First-principles data

| compound | space group | case | method | remark | result |
|---|---|---|---|---|---|
| FeHf<sub>4</sub> | I4/m, #87 | (100) face, 7.7 Å thick layer | LDA+SOC | doubtful: it includes the strain energy of another functional's geometry | E<sub>surf</sub> 2.11 J/m2 |
| AlAu<sub>2</sub>Hf | Fm-3m, #225 | - | PBEsol | - | average DOS within approximately ±0.4 eV of the Fermi level 0.298 states/eV per atom |
| InNi<sub>2</sub>Sc<sub>2</sub> | - | (100) thin film, around 7 Å in thickness, indices relative to the ordered structure's axes, outermost Ni exchanged for Fe | PBEsol | - | average DOS within approximately ±0.2 eV of the Fermi level 1.212 states/eV per atom; spin polarization around the Fermi energy -43.68 %; largest atomic spin magnetic moment 2.156 μB |
| NiTbBC | P4/nmm, #129 | Co at the Ni position, substitution level 1/8 | r²SCAN | - | average DOS within approximately ±0.4 eV of the Fermi level 0.532 states/eV per atom; spin polarization around the Fermi energy -57.83 %; total magnetic moment per cell 49.04 μB; largest atomic spin magnetic moment 5.961 μB |
| Ba2La2Zr3TiN10 | I4mm | - | PBEsol | - | average DOS within approximately ±0.4 eV of the Fermi level 0.555 states/eV per atom; excess enthalpy over a mechanical mixture of P4/mmm BaLaTi<sub>2</sub>N<sub>5</sub> and P4/mmm BaLaZr<sub>2</sub>N<sub>5</sub> 2.138 meV/atom |
| Cs<sub>2</sub>Te<sub>3</sub> | Immm, #71 | neutral vacant Te site (4-fold site), periodic cell with 35 atoms | LDA | doubtful | total magnetic moment per cell 0.000 μB |
| La<sub>6</sub>Sb<sub>5</sub>Se | C2/m, #12 | Y at the La position (site 1 of 2), substitution level 1/18 | r²SCAN | - | ΔE<sub>sub</sub> 0.40 eV |
| TiZrHf<sub>2</sub>O<sub>8</sub> | P-42m, #111 | - | HSE06 | - | calculated widest gap in the density of states around E<sub>F</sub> 5.248 eV; calculated energy gap between occupied and unoccupied states 5.248 eV |
| NiFrBr<sub>3</sub> | P6<sub>3</sub>/mmc, #194 | neutral antisite Ni on the Br sublattice, 30-site supercell, all Δμ = 0 relative to the elemental phases | PBEsol | - | formation enthalpy 4.26 eV |
| YCuSi | Pmmm | Ge substituting for Si, 1 in 8 | PBEsol | - | average DOS within approximately ±0.4 eV of the Fermi level 0.482 states/eV per atom |
| Ta<sub>5</sub>Sb<sub>4</sub> | I4/m, #87 | (001) face, 7.0 Å thick layer | r²SCAN | - | average distance from each atom to its closest neighbor 2.764 Å; slab thickness between the outermost nuclei 6.085 Å; shortest nearest-neighbor distance 2.747 Å |
| GaMnMoC | P-3m1, #164 | (11-20) face, 7.4 Å thick layer | HSE06 | - | electron work function 4.08 eV |